Simulation summary

Calculations on Ge(N) in beta-strontium cyanamide (1-in-16 replacement) with TASK yield a total magnetic moment per cell of 1.001 μB and a largest local spin magnetic moment μ_spin of 0.336 μB.
With HSE06 hybrid DFT, we obtain for a neutral K vacancy in RbKAuSb (P21/m) (32-atom cell) a calculated max. energy gap near E_F of 1.266 eV, a calculated energy gap between occupied and unoccupied states of 0.000 eV and a total magnetic moment per cell of 1 μB.
Calculations on the (100) surface of La2Rh2In3 (C2/m) (9.4 Å film) with N12 yield an electron work function of 2.92 eV.
Calculations on neutral Vac(Y) in tetragonal Y2AgAl8 (P4/mmm) (33-atom simulation cell, with respect to the elemental phases) with mBEEF (remark: doubtful: it includes the strain energy of another functional's geometry) yield a defect formation energy of 2.19 eV.
Calculations on a neutral Fe vacancy in Ba3Fe3Si2TaO14 (P321) (46-atom cell, from the pure elements) with r2SCAN meta-GGA (remark: not the ground state; doubtful: two programs disagree under PBEsol) yield a defect formation energy of 6.83 eV.
Calculations on a neutral H interstitial in CaNbSi2O7 (C2) (33-atom cell) with v2-sregTM yield a DOS near E_F (about ±0.4 eV) of 0.455 states/eV per atom.
With SCAN+rVV10, we obtain for I substituting for Te in BeZn3Te4 (P-43m) (1 in 16) (remark: doubtful: it includes the strain energy of another functional's geometry) a substitution energy E_sub of 1.67 eV.
Calculations on the (1 0 0) face of tetragonal LaAuZn2Ge (I4mm) (4.2-Å-thick slab) with HSE06 hybrid DFT yield a DOS near E_F (about ±0.2 eV) of 0.628 states/eV per atom.
Calculations on a neutral Ti vacancy in Ti2Pd2InSb (Fdd2) (24-atom cell, from the pure elements) with PET-OMat-S (machine-learned potential) yield a defect formation energy of 2.19 eV.
Calculations on the (100) surface of PbTe2 (I4/mcm) (3.4 Å film) with r2SCAN meta-GGA yield a DOS near E_F (about ±0.2 eV) of 0.771 states/eV per atom.
With HSE03, we obtain for the (0 0 1) face of monoclinic NbRh (P2/m) (11.3-Å-thick slab) (remark: doubtful: it includes the strain energy of another functional's geometry) a surface formation energy of 2.19 J/m^2.
Calculations on BAl4PSb2As2 (Pm) with MVS yield an average electron effective mass of 0.12 m_0.
Calculations on BaMg2Sn2 (P4/nmm) with DFT (PBEsol) yield an E_f of -0.54 eV per atom.
With HISS, we obtain for Cd(Hg) (site 2 of 3) in monoclinic ordered Hg0.6Zn0.4Se (Cm) (1-in-9 replacement) a calculated max. energy gap near E_F of 0.914 eV and a calculated energy gap between occupied and unoccupied states of 0.914 eV.
Calculations on Mn2FeGeN (I4/mcm) with r2SCAN meta-GGA (remark: doubtful: a missing or small moment may come from starting with too little spin, or none) yield a lattice parameter a of 5.219 Å, a lattice parameter c of 7.517 Å, a ρ of 8.187 g/cm³, a mean distance to the closest neighbouring atom of 1.982 Å and an average distance between Fe and its 2 nearest neighbours of 1.879 Å.
With PET-OMAD-S (machine-learned potential), we obtain for trigonal Ta4W5 (P-3m1) an elastic constant C44 of 77.80 GPa, a Poisson's ratio (Hill) of 0.354, a longitudinal wave speed c_L in a polycrystal of 4.298 km/s, a S-wave velocity of the polycrystalline material of 2.045 km/s and a Debye temperature (elastic) of 269.2 K.
With rVV10, we obtain for monoclinic SrAlNbO5 (C2/c) a calculated max. energy gap near E_F of 3.279 eV and a calculated energy gap between occupied and unoccupied states of 3.279 eV.
With DFT-LDA, we obtain for P(Te) (site 2 of 3) in monoclinic Sb4Te3 (C2/m) (1-in-18 replacement) (remark: doubtful: it includes the strain energy of another functional's geometry) a substitution energy E_sub of 0.72 eV.
Calculations on rhombohedral NaLiCaMgBr6 (R3) with HSE06 hybrid DFT yield a ρ of 3.412 g/cm³, a mean distance to the closest neighbouring atom of 2.741 Å, a lattice parameter a of 7.102 Å, a lattice parameter c of 19.18 Å, an average distance between Li and its 6 nearest neighbours of 2.807 Å and an average distance between Na and its 6 nearest neighbours of 2.953 Å.
With r2SCAN meta-GGA, we obtain for orthorhombic Hf3Ga3Al4Tl2 (F222) an average distance between Tl and its 12 nearest neighbours of 2.987 Å.
Calculations on the (11-20) face of hexagonal Ti4InSiC2 (P-6m2) (7.7-Å-thick slab) with r2SCAN meta-GGA yield a mean distance to the closest neighbouring atom of 2.223 Å, a film thickness t from the outermost nuclear positions of 6.190 Å and a closest atom–atom distance of 1.974 Å.
Calculations on CeTi2O6 (P-31m) with DFT (PBEsol) yield a lowest optical phonon frequency at Γ (imaginary shown as negative) of 21.77 cm-1.
With GAM, we obtain for In(Ga) (5-fold site) in orthorhombic Ca2CuGa3Al4 (C222) (1-in-9 replacement) a substitution energy E_sub of 0.94 eV.
With r2SCAN meta-GGA, we obtain for the (1 1 0) face of tetragonal ScZr4N5 (I4/m) (20.3-Å-thick slab) a surface formation energy of 2.34 J/m^2.
Calculations on orthorhombic Fe2CoNi (Pmmm) with BEEF-vdW yield a magnetic moment of 1.81 μB/atom.
With HSE06 hybrid DFT, we obtain for orthorhombic Ag2CdSiSe2Te2 (Fmm2) a calculated max. energy gap near E_F of 0.896 eV and a calculated energy gap between occupied and unoccupied states of 0.896 eV.
With r2SCAN meta-GGA, we obtain for monoclinic Ba2Zn2PAsO (Cm) a volume per atom of 22.1 Å3/atom.
With DFT (PBEsol), we obtain for tetragonal Ba2TiSnO6 (P4/mmm) a bulk modulus K of 166 GPa.
Calculations on Pb(Sb) in rhombohedral InSbO3 (R3m) (1-in-7 replacement) with DFT (PBEsol) yield a total magnetic moment per cell of 1 μB and a largest local spin magnetic moment μ_spin of 0.128 μB.
With vdW-DF3-opt2, we obtain for the (0 0 1) face of tetragonal germanium telluride (P4/m) (9.9-Å-thick slab) a surface formation energy of 0.48 J/m^2.
With vdW-DF2, we obtain for the (1 0 0) face of tetragonal LaRuPdSi2 (I-4m2) (10.3-Å-thick slab) a DOS near E_F (about ±0.2 eV) of 0.523 states/eV per atom.
With BEEF-vdW, we obtain for neutral Vac(O) (site 3 of 3) in monoclinic Cr2Si2O7 (C2/m) (33-atom simulation cell) (remark: not the ground state) a total magnetic moment per cell of 18 μB and a largest local spin magnetic moment μ_spin of 3.094 μB.